DFT results

1. tetragonal MnRu$_{3}$ in P4/mmm, using the MnFe$_{3}$ cell parameters: DFT-PBEsol total magnetic moment per atom 0.56 Bohr magnetons per atom
2. rhombohedral Fe$_{6}$TeSe$_{5}$ in R32: DFT (r2SCAN) total magnetic moment per atom 0.00 Bohr magnetons per atom